Calculations on nitrogen substituting for oxygen (next to 2 Ti) in tetragonal BaPbTi2O6 (I4mm) (1/24 substitution) with PBEsol yield a substitution energy of 5.07 eV.
Calculations on a (001) film of Sc2InN3 (about 10 Å thick ({110} on the underlying cubic axes), with Al for the outermost Sc) with PBEsol yield an average nearest-neighbor distance ⟨dNN⟩ of 2.066 Å, a vertical distance between the top and bottom atoms of 7.824 Å and a substituent–host NN distance in the slab of 1.962 Å.
Calculations on monoclinic Sc3Al2N5 (C2/m) with PBEsol yield an E_f of -1.69 eV per atom.
Calculations on LiCaMg2 (P4/mmm) with PET-MAD-S 1.6 (machine-learned potential) yield a polycrystalline shear modulus in the Voigt-Reuss-Hill approximation of 15.47 GPa, a Young's modulus (Voigt–Reuss–Hill average) of 38.22 GPa, a c11 of 36.19 GPa, a c12 of 11.90 GPa, a c13 of 21.01 GPa and a c33 of 39.88 GPa.
With SevenNet-0 (machine-learned potential), we obtain for monoclinic TiSiGe(001) surface (P2/c) (12.0 Å thin film) a surface energy γ of 0.95 J m⁻².
Calculations on the (001) surface of NiCu (C2/m) (8.4 Å film) with r²SCAN+rVV10 (remark: doubtful: it includes the strain energy of another functional's geometry) yield a surface energy γ of 2.40 J m⁻².
Calculations on orthorhombic Bi2CoAlO6 (Pmm2) with rev-vdW-DF2 (remark: not the ground state) yield a cell parameter a of 3.682 Å, a length of lattice vector b of 7.380 Å and a unit-cell parameter c of 4.687 Å.
Calculations on carbon substituting for arsenic (site 4 of 5) in monoclinic Al2B3As5 (Cm) (1/15 substitution) with SevenNet-0 (machine-learned potential) yield a substitution energy of 1.60 eV.
With RPBE, we obtain for C substituting for N in TaMoN2 (P-3m1) (25% C) a N(E) within ~0.4 eV of EF of 0.327 states/eV per atom.
Calculations on a neutral vacancy on the oxygen sublattice (next to 3 Al) in monoclinic YAl3O6 (C2/m) (30 atoms/cell) with PBE yield a mean radial displacement of the defect's first coordination shell (positive outward) of -0.069 Å and a maximum atomic displacement in the host lattice of 0.540 Å.
With PBE0@PBE, we obtain for a sheet of brucite MgH2O2 (P-3m1) (2 layers) a calculated lowest direct bandgap of 5.686 eV.
Calculations on cubic tantalum(110) surface (Im-3m) (13.9 Å thin film) with LDA yield a N(E) within ~0.2 eV of EF of 1.322 states/eV per atom.
Calculations on triclinic NbWMo2S8 (P1) with r2SCAN (remark: doubtful) yield a N(E) within ~0.4 eV of EF of 0.230 states/eV per atom.
With PET-MAD-S 1.6 (machine-learned potential), we obtain for trigonal LiCuClBr(11-20) surface (P3m1) (3.9 Å thin film) a surface energy γ of 0.15 J m⁻².
Calculations on tetragonal CrZrN2(110) surface (P4/mmm) (6.6 Å thin film) with PBEsol yield a workfunction of 3.03 eV.
Calculations on a neutral vacancy on the potassium sublattice in orthorhombic KMgAs (Pmmn) (24-atom supercell, -3% in-plane biaxial strain, (100)-oriented in the ordered crystal's frame) with PBE (remark: doubtful: the moment doesn't fit the electron count, so bands are partly filled on this k-mesh) yield a calculated largest spacing between adjacent energy levels near the Fermi level of 1.278 eV and a calculated HOMO-LUMO energy gap ΔEHL of 0.000 eV.